DFT results

When the band of the bend of NH bonded to Hf and Si (the higher in wavenumber of 2 such; one mode per cell) at the reacting site after the step N-H* + HfCl4 → N-HfCl3* + HCl on Si(100)-(2×1), with one NH2 and one H on each dimer, and every NH2 on the same side of the row (1.2 nm² cell) is calculated with r2SCAN+rVV10 (remark: not checked against measurements; the product may have lower forms), the I_IR per cell (E ⊥ surface) is 32 km/mol.

We ran rev-vdW-DF2 on the band of the umbrella of CH3 bonded to O (one mode per cell) at the reacting site after the step O-H* + Hf(MeCp)2Me(OMe) → O-Hf(MeCp)Me(OMe)* + MeCpH on α-cristobalite SiO2(101) slab bearing 4.9 single silanols (≡Si-OH) per square nanometer of surface (1.6 nm² cell) (remark: not checked against measurements; the product may have lower forms) and found that its I_IR per cell (E ⊥ surface) is 0.5 km/mol.